compound, symmetry, case, method, remark, surface energy σ [J/m^2]
tetragonal TaVSi(100) surface, "P4/nmm, no. 129", 8.8 Å film, r²SCAN, -, 2.9
tetragonal CuAl4(110) surface, "I4/mmm, no. 139", 6.0 Å film, GGA-PBEsol, -, 1.2
hexagonal Y3CBi(10-10) surface, "P63/mmc, no. 194", 5.8 Å film, r²SCAN, -, 0.6
orthorhombic Sr2PbGe2(100) surface, "Cmmm, no. 65", 8.1 Å film, HSE, doubtful: it includes the strain energy of another functional's geometry, 0.8
rhombohedral Ba2RhNi2(11-20) surface, "R-3m, no. 166", 6.3 Å film, GGA-PBEsol, -, 0.9
hexagonal Cd3SSe2(10-10) surface, "P63mc, no. 186", 7.3 Å film, HSEsol, doubtful: it includes the strain energy of another functional's geometry, 0.3
orthorhombic BaSrCdPBi(100) surface, "Cmc21, no. 36", 4.6 Å film, HSE, -, 0.6
tetragonal BaCaPb(001) surface, "P4/nmm, no. 129", 8.4 Å film, GGA-PBEsol, -, 0.4
orthorhombic V3Mo(110) surface, "Cmcm, no. 63", 4.9 Å film, r²SCAN, -, 3.0
Al5PAsSb3, Imm2, "(010) surface, 8.4 Å film", vdW-DF2, doubtful: it includes the strain energy of another functional's geometry, 0.6
tetragonal KGaPo2(101) surface, "I4/mcm, no. 140", 8.2 Å film, PET-MAD-S 1.6 (machine-learned potential), -, 0.3
orthorhombic Ni5Ga6(001) surface, "Immm, no. 71", 11.9 Å film, GGA-PBEsol, -, 1.4
LaMnSbO6, P312, "(11-20) surface, 5.1 Å film", r²SCAN, -, 1.2
orthorhombic Hf5ZrRu6(010) surface, "Cmmm, no. 65", 13.6 Å film, PET-OMat-S (machine-learned potential), -, 2.2
rhombohedral MgNiO3(0001) surface, "R-3, no. 148", 13.5 Å film, rVV10, doubtful: it includes the strain energy of another functional's geometry, 1.2
cubic ZrCu2Zn(110) surface, "Fm-3m, no. 225", 10.8 Å film, GGA-PBEsol, -, 1.9
tetragonal ZrNi2Al5(100) surface, "I4/mmm, no. 139", 10.0 Å film, r²SCAN, -, 1.9
Ba4PoI4, C2/m, "(001) surface, 10.4 Å film", r²SCAN, -, 0.1
trigonal Sc2ZrN3(10-10) surface, "P-3m1, no. 164", 11.0 Å film, HSE, doubtful: it includes the strain energy of another functional's geometry, 2.8
V2ZnN, P63/mmc, "(10-10) surface, 5.0 Å film", PET-MAD-S 1.6 (machine-learned potential), -, 2.3
Y2AuSi2, P4/mbm, "(100) surface, 13.6 Å film", sX-LDA, doubtful: it includes the strain energy of another functional's geometry, 1.5
rhombohedral ordered YGa1.5Al1.5(0001) surface, "R-3m, no. 166", 9.3 Å film, GGA-PBEsol, -, 1.2
Ti5WCo4, P4/mmm, "(110) surface, 8.5 Å film", GGA-PBEsol, -, 2.2
tetragonal VCr4Al(101) surface, "P4/mmm, no. 123", 10.9 Å film, r²SCAN, doubtful: it includes the strain energy of another functional's geometry, 3.0
tetragonal Mg4ZnSn3(110) surface, "P4/mmm, no. 123", 4.5 Å film, GGA-PBEsol, -, 0.6
monoclinic Zr2Ni7(001) surface, "C2/m, no. 12", 17.9 Å film, HSE, doubtful: it includes the strain energy of another functional's geometry, 2.3
Nb2IrPd, P4/mmm, "(110) surface, 7.9 Å film", r²SCAN, -, 2.4
cubic calcium hexafluorotitanate(110) surface, "Fm-3m, no. 225", 11.6 Å film, GGA-PBEsol, -, 0.5
tetragonal Pb4SnSeTe4(110) surface, "I4mm, no. 107", 6.4 Å film, HSE, -, 0.1
hexagonal HfAuIn(11-20) surface, "P-6m2, no. 187", 11.7 Å film, GGA-PBEsol, -, 1.4
tetragonal ScVFe2(110) surface, "P4/mmm, no. 123", 6.2 Å film, r²SCAN, doubtful, 1.6
D022 WNi3(100) surface, -, 7.1 Å film, optB86b-vdW, doubtful: it includes the strain energy of another functional's geometry, 3.0